Calculated properties

formula & system & functional & remark & result \\
\hline
low-cristobalite SiO$_2$(101) (single-silanol coverage: 4.9 nm⁻²) & band of the Hf-O stretch of OH bonded to Hf (mixed with the bend of OH bonded to Hf; the 2nd highest in wavenumber of 3 such; one mode per cell) at the reacting site before the step Hf-O-H* + HfCl4 → Hf-O-HfCl3* + HCl (earlier: HfCl4 binds at O-H and loses Cl as HCl, then H2O replaces the grafted group's Cl with OH, releasing HCl (three times)), cell area 1.6 nm² & r2SCAN+rVV10 & - & mean internuclear distance r of the bonds taking part in the stretch 1.984 Å; Cartesian force constant of the bonded pair projected onto the bond axis 17.5 eV/Å² \\
N occupying the oxygen site in a-InGaZnO$_4$ cooled from the melt at 270 K/ps & O site originally coordinated by two Ga at 1.90 and 2.04 Å and two In at 2.12 and 2.30 Å & r2SCAN & a learned potential made the glass; not checked against measurements, and a related check on crystals missed; one site in one model & charge-state transition level (+1/-1) referenced to the VBM 1.04 eV \\